First-principles data

baddeleyite-type HfO2, Zr substitutional on Hf adjacent to the O self-interstitial (Zr_{Hf}–O_{i}), charge -1, spin 1/2, about C1 symmetry, nucleus: O with 2 O at 2.03 to 2.31 Å, 2 Hf at 2.10 to 2.18 Å and 1 Zr at 2.35 Å, part of the defect and with the most spin / r2SCAN on HSE06 geometries (remark: this charge is never the stable one) / ¹⁷O quadrupole coupling constant: -8.15 MHz / spin density integrated over the atom's Voronoi cell: 0.570 electrons